Calculated properties

AlN3H9Cl3 in No. 2
functional: r2SCAN+rVV10
d_NN(N–H): 1.02 angstrom
d_NN(Al–N): 1.98 angstrom
d_NN(H–Cl): 2.29 angstrom
d_NN(Al–Cl): 2.33 angstrom